Simulation summary

As2Se3, sheet, -1.2% biaxial strain in its plane | HSE06@PBE | electron affinity χ 4.0 eV
tetragonal INpO (P4/nmm) | LDA (remark: doubtful) | DOS within ~0.2 eV of E_F 2.348 states/eV per atom | spin polarization ratio near the Fermi energy 100 %
Ag4Cd2SiGeS8 (Pm), -1% biaxial strain in the (001) plane | PBEsol | conduction-band effective mass 0.15 m_e
tetragonal KLaO6SnZr (P-42_1m) | r2SCAN | average volume per atom 14 Å³ per atom
Cd3SSe2 (P3m1), +1.2% uniaxial strain along [0001] | r2SCAN | average Poisson strain -0.383 %
rhombohedral Fe3Mn2Pt3 (R3m) | PBEsol (remark: doubtful: the run may have ended in a false, metastable or unconverged electronic or spin state) | DOS within ~0.4 eV of E_F 1.021 states/eV per atom | largest single-site spin moment (m_max) 3.279 Bohr magnetons
orthorhombic CCa3 (Cmme) | r²SCAN+SOC (remark: doubtful: it includes the strain energy of another functional's geometry) | ΔH_f 0.4 eV per atom
orthorhombic BiTh (Imma) | r²SCAN-L (remark: doubtful: it includes the strain energy of another functional's geometry) | ΔE relative to the R-3m configuration -71.05 meV atom⁻¹
hexagonal tricalcium diphosphide (P6_3/mmc) | LDA | strong optical absorption onset E_onset at 10 μm⁻¹ 2.159 eV | reflectance (589 nm) 31.11 % | refractive index n (λ = 589 nm) 3.478 | k at 589 nm 0.376 | refractive index n (λ = 193 nm) 1.164 | k at 193 nm 1.527
Ba2Pb4TiO8 (I4/mmm) | r2SCAN | ΔH_f -2.0 eV per atom
B20 CrGe (P213) | PBEsol | average volume per atom 13 Å³ per atom
triclinic AuBr2I3Tl2 (P-1) | r2SCAN | direction-averaged hole mass m_h (harmonic mean) 0.241 m_e
rhombohedral InMgO6ScSi (R3) | MACE-MPA-0 (machine-learned potential) | ΔH_f -2.7 eV per atom
monoclinic Co3Ge2Si2Zr (Pm) | PBEsol | elastic Debye temperature θ_D 377.2 K
1T'-molybdenum(IV) telluride, +1.12% shear strain between [001] and [010] | optPBE-vdW | DOS within ~0.4 eV of E_F 0.363 states/eV per atom
tetragonal BrCsIRb (P4/mmm) | r²SCAN+D4 | lowest q = 0 optical phonon frequency ν_opt (minus sign if imaginary) 26.11 cm-1
Al6Te2Se3S (P3m1), -2% biaxial strain in the (0001) plane | HSE06+D3 | conduction-band effective mass 0.48 m_e
cubic HgTa3 (Pm-3n) | PBEsol | calculated density 17.16 g/cm^3 | mean nearest-neighbor separation 2.697 Å | cell parameter a 5.240 Å | ⟨d⟩ from the Hg site to its 12 NNs 2.929 Å
trigonal Cs2F6Rh (P-3m1) | r2SCAN | polycrystalline shear modulus in the Voigt-Reuss-Hill approximation 10.92 GPa | Young's modulus E in the Hill approximation 28.59 GPa | single-crystal elastic constant C11 45.39 GPa | single-crystal elastic constant C12 23.69 GPa | single-crystal elastic constant C13 15.91 GPa | single-crystal elastic constant C33 30.95 GPa
hexagonal Ag3Al2Sr (P6/mmm), +1.5% uniaxial strain along [0001] | AM05 | average volume per atom 20 Å³ per atom
thiourea (thiocarbamide) phase VI, at 1 GPa | HSE06+D3 | theoretical electronic band gap 4.5 eV
trigonal Ca3In3O14Sn2V (P321) | r2SCAN | average volume per atom 14 Å³ per atom
rhombohedral Al6S2Se3 (R-3m) | r2SCAN | calculated density 3.217 g/cm^3 | mean nearest-neighbor separation 2.562 Å | cell parameter a 3.530 Å | cell parameter along the c axis 66.41 Å | mean first-shell distance at the Al site 2.833 Å
BaPbRuGe2 (I4mm) | HSE06 (remark: without LO-TO splitting) | highest Γ-point phonon frequency 225 cm-1
trigonal SSe2Te3Zr3 (P3m1) | PET-MAD-S 1.6 (machine-learned potential) (remark: doubtful: it includes the strain energy of another functional's geometry) | ΔH_f -1.4 eV per atom
Pb5S2Se2Te (R3m) | PET-OMat-S (machine-learned potential) | single-crystal elastic constant C44 36.53 GPa | isotropic Poisson ratio (VRH) 0.282 | isotropic aggregate V_P 3.135 km s⁻¹ | speed of sound (shear waves, polycrystal) 1.727 km s⁻¹ | elastic Debye temperature θ_D 184.8 K
monoclinic Ge2SnTe4 (C2/m) | r2SCAN | average volume per atom 30 Å³ per atom
CSe2 (P42/mnm), at 1 GPa | mTASK | theoretical direct gap E_g,dir 3.009 eV
orthorhombic AgGaPd4 (Cmmm) | r²SCAN+rVV10 | ΔH_f -0.3 eV per atom
triclinic C18H4Cl4N4S4 (P-1), at 1 GPa | PBEsol+D3 | theoretical direct gap E_g,dir 1.269 eV
trigonal Mg2PbSe2SnTe2 (P3m1), -3% biaxial strain in the (0001) plane, other dimensions held | r2SCAN | conduction-band effective mass 0.41 m_e
LuCo3CuC (P6/mmm), +1.6% uniaxial strain along [0001], other dimensions held | PBEsol | DOS within ~0.4 eV of E_F 1.018 states/eV per atom | total energy per atom referenced to zero strain 3.270 meV atom⁻¹ | tension-positive uniaxial stress 5.652 GPa